Q: What does PBE+U give for SrMn3Ge4O12 (Im-3)?
A: The volume per atom is 10.5 Å3/atom.

Q: What does PBEsol give for ordered Si₀.₀₆₂₅Ge₀.₉₃₇₅ (P3m1) (under biaxial strain of +1% in the (0001) plane)?
A: The volume per atom is 23.1 Å3/atom.